Computed values

ordered Sn₀.₅Ge₁.₅O₃ (space group R3, no. 146) by r2SCANh (remark: doubtful: it includes the strain energy of another functional's geometry) → excess enthalpy over a mechanical mixture of R3̄ Sn₂O₃ and R3̄ Ge₂O₃ 67.64 meV/atom